Computed values

r²SCAN gives a Zn atom (bonded to 4 O; 3.09 Å from the defect) at an O vacancy holding two H (charge +2; as one H on metal and a hydroxyl; the missing O was bonded to 3 In; nearest metals In at 2.0 Å, In at 2.2 Å, In at 2.2 Å, Ga at 3.0 Å and Zn at 3.1 Å) in amorphous InGaZnO_x (In/Ga/Zn molar ratio 4/2/3) (remark: such values missed their lab check; a learned potential made the glass) a C_Q(⁶⁷Zn) of 20.8 MHz and an EFG asymmetry parameter η of 0.49.
LAK on r2SCAN geometries predicts that a Zn atom (bonded to 4 O; 3.63 Å from the defect) at interstitial H (charge -1; as a hydroxyl; nearest metals Zn at 2.5 Å, Zn at 2.5 Å, Zn at 3.2 Å, Ga at 3.6 Å and In at 3.6 Å) in amorphous InGaZnO4 of low density (4.75 g/cm³) (remark: such values missed their lab check; a learned potential made the glass; metals trap two of the electrons, and in HSE06 such forms are almost never as stable as charge +1) has a C_Q(⁶⁷Zn) of -15.5 MHz.
r²SCAN predicts that a Zn atom (bonded to 5 O; 3.78 Å from the defect) at an O vacancy (charge +2; the missing O was bonded to 3 In and 2 Zn; nearest metals Zn at 2.2 Å, In at 2.4 Å, In at 2.4 Å, Zn at 2.4 Å and In at 2.6 Å) in amorphous In-Zn oxide (In:Zn = 1:2) (remark: such values missed their lab check; a learned potential made the glass) has a C_Q(⁶⁷Zn) of -30.1 MHz and an EFG asymmetry parameter η of 0.89.
HSE06 on r2SCAN geometries predicts that a Zn atom (bonded to 4 O; 3.10 Å from the defect) at an O vacancy holding two H (charge 0; as two H on metals; the missing O was bonded to 1 In and 3 Zn; nearest metals Zn at 2.1 Å, Zn at 2.1 Å, Zn at 2.3 Å, In at 2.3 Å and Zn at 3.2 Å) in a-In-Zn-O (cation ratio In:Zn = 1:3) (remark: such values missed their lab check; a learned potential made the glass) has a C_Q(⁶⁷Zn) of 23.4 MHz.
r²SCAN predicts that a Zn atom (bonded to 5 O; 3.82 Å from the defect) at an O vacancy holding two H (charge +2; as one H on metal and a hydroxyl; the missing O was bonded to 3 In and 1 Ga; nearest metals Ga at 1.8 Å, In at 2.3 Å, In at 2.3 Å, In at 2.3 Å and In at 3.5 Å) in amorphous In-Ga-Zn oxide (In:Ga:Zn = 5:1:3) (remark: such values missed their lab check; a learned potential made the glass) has a C_Q(⁶⁷Zn) of -6.6 MHz and an EFG asymmetry parameter η of 0.43.
r2SCAN with semicore states predicts that a Zn atom (bonded to 4 O at 1.92 to 2.02 Å) in amorphous InGaZnO_x (In/Ga/Zn molar ratio 3/1/2) (defect-free, quenched sample 2) (remark: such values missed their lab check; a learned potential made the glass) has a C_Q(⁶⁷Zn) of 11.0 MHz.
LAK on r2SCAN geometries gives a Zn atom (bonded to 4 O; 3.14 Å from the defect) at an O vacancy holding two H (charge 0; as two H on metals; the missing O was bonded to 1 In and 2 Ga; nearest metals Ga at 1.8 Å, In at 2.1 Å, Ga at 2.5 Å, Zn at 3.3 Å and Ga at 3.4 Å) in amorphous InGaZnO_x (In/Ga/Zn molar ratio 2/3/1) (remark: such values missed their lab check; a learned potential made the glass) a C_Q(⁶⁷Zn) of 16.4 MHz.
r²SCAN gives a Zn atom (bonded to 4 O; 3.80 Å from the defect) at an O vacancy holding one H (charge -1; as H on metal; the missing O was bonded to 3 In and 1 Ga; nearest metals In at 2.2 Å, In at 2.2 Å, Ga at 2.6 Å, In at 2.9 Å and In at 3.0 Å) in amorphous InGaZnO_x (In/Ga/Zn molar ratio 4/1/1) (remark: such values missed their lab check; a learned potential made the glass; metals trap two of the electrons, and in HSE06 such forms are almost never as stable as charge +1; includes a lasting rearrangement of the glass) a C_Q(⁶⁷Zn) of 29.0 MHz and an EFG asymmetry parameter η of 0.41.
r²SCAN gives a Zn atom (bonded to 3 O; to 5 O without the defect; 2.36 Å from the defect) at an O vacancy holding two H (charge +2; as one H on metal and a hydroxyl; the missing O was bonded to 1 Ga and 3 Zn; nearest metals Ga at 1.7 Å, Zn at 2.1 Å, Zn at 2.2 Å, Zn at 2.7 Å and Ga at 3.0 Å) in amorphous InGaZnO_x (In/Ga/Zn molar ratio 1/3/2) (remark: such values missed their lab check; a learned potential made the glass; includes a lasting rearrangement of the glass) a C_Q(⁶⁷Zn) of 43.1 MHz and an EFG asymmetry parameter η of 0.85.
LAK on r2SCAN geometries gives a Zn atom (bonded to 4 O; 2.99 Å from the defect) at interstitial H (charge -1; as H on metal; nearest metals Zn at 1.7 Å, Zn at 1.7 Å, Ga at 2.5 Å, Zn at 3.0 Å and Ga at 3.2 Å) in amorphous In-Ga-Zn oxide (In:Ga:Zn = 1:1:2) (remark: such values missed their lab check; a learned potential made the glass; usually not the lowest form at this charge) a C_Q(⁶⁷Zn) of 24.5 MHz.
r²SCAN predicts that a Zn atom (bonded to 4 O at 1.87 to 2.20 Å) in amorphous InGaZnO_x (In/Ga/Zn molar ratio 10/1/1) (defect-free, quenched sample 1) (remark: such values missed their lab check; a learned potential made the glass) has a C_Q(⁶⁷Zn) of 46.1 MHz and an EFG asymmetry parameter η of 0.88.
LAK on r2SCAN geometries gives a Zn atom (bonded to 4 O at 1.93 to 2.07 Å) in a-Ga-Zn-O (cation ratio Ga:Zn = 1:5) (defect-free, quenched sample 1) (remark: such values missed their lab check; a learned potential made the glass) a C_Q(⁶⁷Zn) of 13.5 MHz.
r²SCAN predicts that a Zn atom (bonded to 4 O; to 5 O without the defect; 3.18 Å from the defect) at an O vacancy holding two H (charge 0; as two H on metals; the missing O was bonded to 2 Ga and 1 Zn; nearest metals Zn at 1.9 Å, Ga at 1.9 Å, Ga at 2.1 Å, Ga at 3.0 Å and Ga at 3.1 Å) in amorphous In-Ga-Zn oxide (In:Ga:Zn = 1:1:4) (remark: such values missed their lab check; a learned potential made the glass; includes a lasting rearrangement of the glass) has a C_Q(⁶⁷Zn) of -11.2 MHz and an EFG asymmetry parameter η of 0.25.
r²SCAN gives a Zn atom (bonded to 4 O; 3.90 Å from the defect) at interstitial H (charge -1; as H on metal; nearest metals Zn at 1.7 Å, In at 2.0 Å, In at 2.8 Å, In at 3.0 Å and Zn at 3.1 Å) in amorphous InGaZnO_x (In/Ga/Zn molar ratio 5/1/6) (remark: such values missed their lab check; a learned potential made the glass; usually not the lowest form at this charge) a C_Q(⁶⁷Zn) of 9.4 MHz and an EFG asymmetry parameter η of 0.72.
r2SCAN with semicore states gives a Zn atom (bonded to 5 O at 1.97 to 2.14 Å) in amorphous InGaZnO_x (In/Ga/Zn molar ratio 2/2/1) (defect-free, quenched sample 1) (remark: such values missed their lab check; a learned potential made the glass) a C_Q(⁶⁷Zn) of 9.8 MHz.
HSE06 on r2SCAN geometries gives a Zn atom (bonded to 4 O; 3.45 Å from the defect) at an O vacancy holding one H (charge -1; as H on metal; the missing O was bonded to 2 In and 1 Zn; nearest metals Zn at 1.8 Å, In at 2.1 Å, In at 2.3 Å, In at 3.3 Å and In at 3.4 Å) in amorphous InGaZnO_x (In/Ga/Zn molar ratio 2/1/3) (remark: such values missed their lab check; a learned potential made the glass; metals trap two of the electrons, and in HSE06 such forms are almost never as stable as charge +1; includes a lasting rearrangement of the glass) a C_Q(⁶⁷Zn) of -14.0 MHz.
LAK on r2SCAN geometries gives a Zn atom (bonded to 4 O at 1.86 to 2.46 Å) in amorphous InGaZnO_x (In/Ga/Zn molar ratio 1/3/6) (defect-free, quenched sample 4) (remark: such values missed their lab check; a learned potential made the glass) a C_Q(⁶⁷Zn) of -39.0 MHz.
HSE06 on r2SCAN geometries predicts that a Zn atom (bonded to 4 O; 3.19 Å from the defect) at interstitial H (charge +1; as a hydroxyl; nearest metals Zn at 2.4 Å, Zn at 2.4 Å, Zn at 2.5 Å, Ga at 2.6 Å and Ga at 2.7 Å) in a-Ga-Zn-O (cation ratio Ga:Zn = 1:1) (remark: such values missed their lab check; a learned potential made the glass; includes a lasting rearrangement of the glass) has a C_Q(⁶⁷Zn) of 25.6 MHz.
r²SCAN predicts that a Zn atom (bonded to 4 O; 3.72 Å from the defect) at an O vacancy holding one H (charge -1; as H on metal; the missing O was bonded to 3 In and 1 Zn; nearest metals In at 1.8 Å, In at 2.0 Å, Zn at 2.1 Å, In at 3.2 Å and In at 3.4 Å) in a-In-Zn-O (cation ratio In:Zn = 2:1) (remark: such values missed their lab check; a learned potential made the glass; it may ionize in a larger cell; metals trap two of the electrons, and in HSE06 such forms are almost never as stable as charge +1; includes a lasting rearrangement of the glass) has a C_Q(⁶⁷Zn) of -33.2 MHz and an EFG asymmetry parameter η of 0.29.